Simulation summary

## ScAlN2 [P3m1], -2.4% uniaxial strain along [11-20]
DFT-PBEsol results
remark: doubtful
electron effective mass m*: 0.81 m_0

## Cd5S3Se2 [R3m]
DFT (LDA) results
electron effective mass m*: 0.07 m_0

## BaPbCl6 [R-3m]
DFT-PBEsol results
electron effective mass m*: 0.22 m_0

## In3Al2P5 [R3m]
DFT-PBE results
electron effective mass m*: 0.11 m_0

## Ga6AsSb5 [Cm]
DFT-r2SCAN results
remark: doubtful: the gap is so narrow that the bands may be inverted
electron effective mass m*: 0.02 m_0

## Ta3VO10 [Pm], +2.4% biaxial strain in the (001) plane
DFT (LDA) results
remark: doubtful
electron effective mass m*: 3.33 m_0

## Ba2ZrSnO6 [P4/mmm]
LAK results
electron effective mass m*: 0.40 m_0

## CuInP2Se6, sheet, -1% uniaxial strain along a shortest lattice vector
DFT-PBEsol results
electron effective mass m*: 0.16 m_0